Computed values

We ran DFT-r2SCAN on Rh on Mg's site in MgO in Fm-3m (net spin 1 μB at charge +2 and 0 μB at charge +1) and found that its generalised configuration coordinate offset ΔQ between the +2 and +1 charge states is 0.92 amu^½ Å and its maximum atomic displacement between charge states +2 and +1 is 0.08 Å. We ran DD-r2SCAN on the Sb–P complex (Sb_Ge–P_Ge) in diamond-cubic Ge in Fd-3m, No. 227 (net spin 0 μB at charge +2 and 1 μB at charge +1) (remark: one charge is never the lowest (negative U); the pair isn't bound at some charges) and found that its generalised configuration coordinate offset ΔQ between the +2 and +1 charge states is 2.59 amu^½ Å and its maximum atomic displacement between charge states +2 and +1 is 0.23 Å. When Sb on Ga's site in CuAu-I ordered InGaAs2 in P-4m2 (net spin 0 μB at charge +2 and 1 μB at charge +1) is calculated with HISS, the generalised configuration coordinate offset ΔQ between the +2 and +1 charge states is 2.65 amu^½ Å and the maximum atomic displacement between charge states +2 and +1 is 0.14 Å. We ran DD-r2SCAN on the vacancy–N complex (V_O–N_O) in corundum (Al2O3) (net spin 1 μB at charge +2 and 0 μB at charge +1, in a metastable form at charge +1) and found that its generalised configuration coordinate offset ΔQ between the +2 and +1 charge states is 1.71 amu^½ Å and its maximum atomic displacement between charge states +2 and +1 is 0.16 Å. We ran DFT-r2SCAN on the H–Mg complex (H_i–Mg_Hf) in HfZrO4 in Pc, No. 7 (net spin 1 μB at charge 0 and 0 μB at charge -1, in a metastable form at charge 0) (remark: one charge is never the lowest (negative U)) and found that its generalised configuration coordinate offset ΔQ between the 0 and -1 charge states is 3.66 amu^½ Å and its maximum atomic displacement between charge states 0 and -1 is 0.55 Å. We ran DFT-HSE06 on Si on Hf's site in HfSiO4 in I41/amd (net spin 2 μB at charge +2 and 1 μB at charge +1) (remark: the same atoms are lower as another defect) and found that its generalised configuration coordinate offset ΔQ between the +2 and +1 charge states is 2.57 amu^½ Å and its maximum atomic displacement between charge states +2 and +1 is 0.16 Å. We ran DFT-r2SCAN on Si on Al's site next to a vacancy of Al in wurtzite AlN in P63mc (net spin 1 μB at charge -1 and 0 μB at charge -2, in a metastable form at charge -1) and found that its generalised configuration coordinate offset ΔQ between the -1 and -2 charge states is 1.19 amu^½ Å and its maximum atomic displacement between charge states -1 and -2 is 0.13 Å. We ran DFT-HSE06 on the Sn–S complex (Sn_Si–S_O) in α-quartz SiO2 in P3_221, No. 154 (net spin 1 μB at charge +3 and 0 μB at charge +2, in a metastable form at charge +2) (remark: it has rearranged away from the named sites; one charge is never the lowest (negative U); an unsure charge correction) and found that its generalised configuration coordinate offset ΔQ between the +3 and +2 charge states is 4.84 amu^½ Å and its maximum atomic displacement between charge states +3 and +2 is 0.31 Å. When the vacancy–Sr complex (V_O–Sr_Hf) in monoclinic HfO2 (on the O site with 3 Hf neighbours at a mean 2.08 Å, net spin 0 μB at charge +2 and 1 μB at charge +1, in a metastable form at charge +1) is calculated with DD-r2SCAN (remark: one charge is never the lowest (negative U)), the generalised configuration coordinate offset ΔQ between the +2 and +1 charge states is 3.57 amu^½ Å and the maximum atomic displacement between charge states +2 and +1 is 0.30 Å. We ran DD-r2SCAN on the H–N complex (H_i–N_O) in bixbyite In2O3 in Ia-3, No. 206 (net spin 1 μB at charge +3 and 0 μB at charge +2, in a metastable form at charge +3) (remark: it has rearranged away from the named sites; one charge is never the lowest (negative U); the pair isn't bound at some charges) and found that its generalised configuration coordinate offset ΔQ between the +3 and +2 charge states is 4.28 amu^½ Å and its maximum atomic displacement between charge states +3 and +2 is 0.69 Å. We ran DD-r2SCAN on Ir substituting for Ga (Ir_Ga) in cubic GaAs (net spin 1 μB at charge +1 and 2 μB at charge 0) (remark: the spin is unsure) and found that its generalised configuration coordinate offset ΔQ between the +1 and 0 charge states is 2.32 amu^½ Å and its maximum atomic displacement between charge states +1 and 0 is 0.10 Å. When interstitial C atom in the vicinity of the a-Al2O3/a-InGaZn4O7 interface (1.8 Å into the amorphous InGaZn4O7 from interface 1, bonded to 3 O at charge +4, bonded to 1 O + 2 Zn at charge 0) is calculated with DFT-HSE06 (remark: one site in one model; the glass itself may hold the carrier; not converged with the cell's size; its depth differs with its charge; this method missed its lab check; includes rebonding), the mass-weighted structural difference between the equilibrium geometries in charge states +4 and +2 is 16.9 amu^½ Å. We ran HISS on Cd substituting for Zr (Cd_Zr) in baddeleyite (ZrO2) (net spin 0 μB at charge 0 and 1 μB at charge -1) (remark: one charge is never the lowest (negative U)) and found that its generalised configuration coordinate offset ΔQ between the 0 and -1 charge states is 4.22 amu^½ Å and its maximum atomic displacement between charge states 0 and -1 is 0.71 Å. When an O vacancy near the interface of HfO2 on Ga-terminated GaAs(001) (1.1 Å into the amorphous HfO2 from interface 2, the lower cation-terminated (001) face of GaAs against HfO2, at a site bonded to 1 Ga + 2 Hf) is calculated with DFT-HSE06 (remark: one site in one model; one charge is only metastable; includes a wider rearrangement of the stack; the defect moves or rebonds away from this site; not converged with the cell's size; a lower structure may be missing; this method missed its lab check; includes rebonding), the mass-weighted structural difference between the equilibrium geometries in charge states +2 and 0 is 28.0 amu^½ Å. When Sc substituting for Zn (Sc_Zn) in zincblende ZnTe (net spin 0 μB at charge +1 and 1 μB at charge 0) is calculated with DFT-HSE06, the generalised configuration coordinate offset ΔQ between the +1 and 0 charge states is 2.14 amu^½ Å and the maximum atomic displacement between charge states +1 and 0 is 0.06 Å. We ran DFT-HSE06 on interstitial H atom in the vicinity of the a-Y2O3/a-SiO2 interface (3.9 Å into the amorphous SiO2 from interface 1, bonded to 1 O at charge +1, bonded to 1 Si at charge -1) (remark: one site in one model; a metastable level; this method missed its lab check; includes rebonding) and found that its mass-weighted structural difference between the equilibrium geometries in charge states +1 and 0 is 4.9 amu^½ Å. We ran DFT-r2SCAN on the N–S complex (N_i–S_C) in 4H-SiC in P6_3mc, No. 186 (on the hexagonal site of C, net spin 1 μB at charge 0 and 0 μB at charge -1, in a metastable form at charge 0) (remark: one charge is never the lowest (negative U)) and found that its generalised configuration coordinate offset ΔQ between the 0 and -1 charge states is 1.09 amu^½ Å and its maximum atomic displacement between charge states 0 and -1 is 0.09 Å. We ran DD-r2SCAN on the vacancy–N complex (V_Zn–N_O) in wurtzite ZnO in P6_3mc, No. 186 (net spin 1 μB at charge +2 and 2 μB at charge +1) (remark: one charge is never the lowest (negative U); the same atoms are lower as another defect; it has rearranged away from the named sites) and found that its generalised configuration coordinate offset ΔQ between the +2 and +1 charge states is 12.94 amu^½ Å and its maximum atomic displacement between charge states +2 and +1 is 1.81 Å. We ran DFT-r2SCAN on the Zn–Mg complex (Zn_Ga–Mg_Ga) in wurtzite GaN in P6_3mc, No. 186 (net spin 2 μB at charge 0 and 1 μB at charge -1) (remark: depends on the cell's size) and found that its generalised configuration coordinate offset ΔQ between the 0 and -1 charge states is 0.35 amu^½ Å and its maximum atomic displacement between charge states 0 and -1 is 0.02 Å. We ran DFT-r2SCAN on Cl on C's site in C in Fd-3m (net spin 2 μB at charge +1 and 3 μB at charge 0) (remark: the spin is unsure) and found that its generalised configuration coordinate offset ΔQ between the +1 and 0 charge states is 1.30 amu^½ Å and its maximum atomic displacement between charge states +1 and 0 is 0.14 Å. We ran HISS on a P interstitial (P_i) in zincblende InP (net spin 0 μB at charge +3 and 1 μB at charge +2) (remark: one charge is never the lowest (negative U)) and found that its generalised configuration coordinate offset ΔQ between the +3 and +2 charge states is 5.60 amu^½ Å and its maximum atomic displacement between charge states +3 and +2 is 0.62 Å. When P_Si close to the Si4O5N2–Si(001) interface (1.6 Å into the amorphous Si4O5N2 from interface 2, at a site bonded to 1 N + 3 O) is calculated with DFT-HSE06 (remark: one site in one model; one charge is only metastable; includes a wider rearrangement of the stack; this method missed its lab check; includes rebonding), the mass-weighted structural difference between the equilibrium geometries in charge states +1 and -1 is 14.8 amu^½ Å. We ran DFT-HSE06 on H_i near the Al2O3/InAs(001) interface with In termination (7.1 Å into the InAs from interface 1, the upper cation-terminated (001) face of InAs against Al2O3, bonded to 1 As at charge +1, bonded to 1 In at charge -1) (remark: one site in one model; one charge is only metastable; its depth differs with its charge; this method missed its lab check; includes rebonding) and found that its mass-weighted structural difference between the equilibrium geometries in charge states +1 and -1 is 12.4 amu^½ Å. When the F–Sb complex (F_i–Sb_Si) in c-Si (net spin 0 μB at charge +2 and 1 μB at charge +1) is calculated with DFT-r2SCAN (remark: one charge is never the lowest (negative U); the pair isn't bound at some charges), the generalised configuration coordinate offset ΔQ between the +2 and +1 charge states is 1.37 amu^½ Å and the maximum atomic displacement between charge states +2 and +1 is 0.15 Å. When the vacancy–Hf complex (V_N–Hf_Si) in β-Si3N4 (on the N site with 3 Si neighbours at a mean 1.73 Å, net spin 1 μB at charge 0 and 0 μB at charge -1) is calculated with DD-r2SCAN, the generalised configuration coordinate offset ΔQ between the 0 and -1 charge states is 1.65 amu^½ Å and the maximum atomic displacement between charge states 0 and -1 is 0.11 Å. When a vacancy of S in 2H-MoS2 in P63/mmc (net spin 0 μB at charge 0 and 1 μB at charge -1) is calculated with DFT-HSE06 (remark: may be a broken-symmetry spin state), the generalised configuration coordinate offset ΔQ between the 0 and -1 charge states is 1.31 amu^½ Å and the maximum atomic displacement between charge states 0 and -1 is 0.07 Å. When interstitial O near the interface of amorphous HfO2 on amorphous In3GaZn2O8 (4.3 Å into the amorphous In3GaZn2O8 from interface 2, bonded to 1 In + 2 O at charge +2, bonded to 3 In + 1 Zn at charge -2) is calculated with DFT-HSE06 (remark: one site in one model; the glass itself may hold the carrier; not converged with the cell's size; its depth differs with its charge; this method missed its lab check; includes rebonding), the mass-weighted structural difference between the equilibrium geometries in charge states +2 and 0 is 20.6 amu^½ Å. When interstitial O atom in the vicinity of the a-La2O3/a-SiO2 interface (2.7 Å into the amorphous La2O3 from interface 1, bonded to 2 La + 1 O at charge 0, bonded to 3 La + 1 Si at charge -2) is calculated with DFT-HSE06 (remark: one site in one model; a metastable level; this method missed its lab check; includes rebonding), the mass-weighted structural difference between the equilibrium geometries in charge states 0 and -1 is 6.7 amu^½ Å. When a dangling O bond (one Si back-bond) in the near-interface region of SiO2 on Si(111) (4.2 Å into the amorphous SiO2 from interface 1) is calculated with DFT-HSE06 (remark: one site in one model; the defect moves or rebonds away from this site; its rebonding leaves an atom further out short of a bond; this method missed its lab check), the mass-weighted structural difference between the equilibrium geometries in charge states +1 and 0 is 2.1 amu^½ Å. When an interstitial O defect in the near-interface region of an amorphous HfO2/monolayer MoS2 stack (0.2 Å into the monolayer MoS2 from interface 2, bonded to 1 Hf + 1 S at charge 0, bonded to 1 H + 2 Hf at charge -2) is calculated with HSE06+D3(BJ) (remark: one site in one model; the defect moves or rebonds away from this site; its depth differs with its charge; this method missed its lab check; includes rebonding), the mass-weighted structural difference between the equilibrium geometries in charge states 0 and -2 is 19.5 amu^½ Å. When Ni substituting for Y (Ni_Y) in cubic Y2O3 in Ia-3, No. 206 (on the Y site with 6 O neighbours at a mean 2.28 Å, net spin 0 μB at charge +1 and 1 μB at charge 0) is calculated with DFT-r2SCAN, the generalised configuration coordinate offset ΔQ between the +1 and 0 charge states is 2.47 amu^½ Å and the maximum atomic displacement between charge states +1 and 0 is 0.33 Å. We ran DFT-HSE06 on a Ti monovacancy (V_Ti) in anatase TiO2 (net spin 0 μB at charge -2 and 1 μB at charge -3, in a metastable form at charge -2) (remark: one charge is never the lowest (negative U)) and found that its generalised configuration coordinate offset ΔQ between the -2 and -3 charge states is 5.26 amu^½ Å and its maximum atomic displacement between charge states -2 and -3 is 1.08 Å.